Computed values

Crystal, Space group, System, Theory, Remark, Total magnetic moment per atom [μ_B/atom]
CoNi2, P-3m1, -, r2SCAN, -, 1.06
NdY3S6(100) surface, P2_1/m, 10.3 Å thick film, MS0, -, 0.30
W2Mo2Co(010) surface, Cm, 4.7 Å thick film, PBEsol, -, 0.08
CrRh3, Pm-3m, "(311) surface, 5.6 Å film", r2SCAN, doubtful, 0.42